I4/mmm Ba3In2O6(001) on Amm2 BaTiO3(010), fit 2 by r2SCAN+rVV10 with HSE06 band edges -> VBO (Ba3In2O6 − BaTiO3) 1.59 eV, CBO (Ba3In2O6 − BaTiO3) 0.188 eV
BaZnF4(110)/SnO2(101) heterostructure by r2SCAN+rVV10 with HSE06 band edges -> VBO (BaZnF4 − SnO2) -1.15 eV, CBO (BaZnF4 − SnO2) 3.17 eV
La2Zr2O7(110)/CaZrO3(100) heterostructure by r2SCAN+rVV10 with HSE06 band edges -> VBO (La2Zr2O7 − CaZrO3) 0.600 eV, CBO (La2Zr2O7 − CaZrO3) 0.514 eV
Ca2SiO4(100)/cubic CdSe(110) heterostructure by r2SCAN+rVV10 with HSE06 band edges -> VBO (Ca2SiO4 − CdSe) -2.06 eV, CBO (Ca2SiO4 − CdSe) 2.48 eV
Rb2HgO2(110)/SiGe(110) heterostructure, coincidence cell 2 by r2SCAN+rVV10 with HSE06 band edges -> VBO (Rb2HgO2 − SiGe) -1.93 eV, CBO (Rb2HgO2 − SiGe) 0.456 eV
P21/c La2Si2O7(011) on Pbcn CaNb2O6(110) by r2SCAN+rVV10 with HSE06 band edges -> VBO (La2Si2O7 − CaNb2O6) 1.38 eV, CBO (La2Si2O7 − CaNb2O6) 3.05 eV
SrMg2As2(0001)/XeF2(110) heterostructure by r2SCAN+rVV10 with HSE06 band edges -> VBO (SrMg2As2 − XeF2) 2.09 eV, CBO (SrMg2As2 − XeF2) 0.0667 eV
R-3 MgPdF6(0001) on Fd-3m Si(111) by r2SCAN+rVV10 with HSE06 band edges -> VBO (MgPdF6 − Si) -3.02 eV, CBO (MgPdF6 − Si) 0.104 eV
CaGa2As2(10-14)/AlF3(0001) heterostructure by r2SCAN+rVV10 with HSE06 band edges -> VBO (CaGa2As2 − AlF3) 8.43 eV, CBO (CaGa2As2 − AlF3) -1.92 eV
InSb(110)/YNiBi(110) heterostructure, coincidence cell 2 by r2SCAN+rVV10 with HSE06 band edges -> VBO (InSb − YNiBi) -0.337 eV, CBO (InSb − YNiBi) -0.468 eV
CsH(110)/CuGaSe2(110) heterostructure by r2SCAN+rVV10 with HSE06 band edges -> VBO (CsH − CuGaSe2) -0.457 eV, CBO (CsH − CuGaSe2) 1.40 eV
SrO(100)/AlNbO4(001) heterostructure by r2SCAN+rVV10 with HSE06 band edges -> VBO (SrO − AlNbO4) 1.97 eV, CBO (SrO − AlNbO4) 1.63 eV
t-HfO2(001)/ScNbO4(010) heterostructure by r2SCAN+rVV10 with HSE06 band edges -> VBO (HfO2 − ScNbO4) 0.131 eV, CBO (HfO2 − ScNbO4) 1.30 eV
GeF2(100)/Cu2HgGeS4(110) heterostructure by r2SCAN+rVV10 with HSE06 band edges -> VBO (GeF2 − Cu2HgGeS4) -1.31 eV, CBO (GeF2 − Cu2HgGeS4) 2.75 eV
LaOCl(001)/TlSbTe2(10-14) heterostructure by r2SCAN+rVV10 with HSE06 band edges -> VBO (LaOCl − TlSbTe2) -3.70 eV, CBO (LaOCl − TlSbTe2) 1.79 eV
Cmcm InPO4(011) on F-43m ZnS(100) by r2SCAN+rVV10 with HSE06 band edges -> VBO (InPO4 − ZnS) -1.51 eV, CBO (InPO4 − ZnS) -0.383 eV